Calculated properties

LDA gives LiKMoO$_4$ (space group I-4, no. 82) a calculated E$_g$ of 4.5 eV.
SCAN predicts that ZrW2N3 (space group R32) has a calculated E$_g$ of 0.0 eV.
PBEsol gives Na2HgTe2 (space group P21/m) a calculated E$_g$ of 0.0 eV.
Experimentally, Mg0.5Zn0.5O (alloy) has a band gap of 4.5 eV (film). HSE06 gives MgZnO$_2$ (space group R-3m, no. 166) a calculated E$_g$ of 4.4 eV.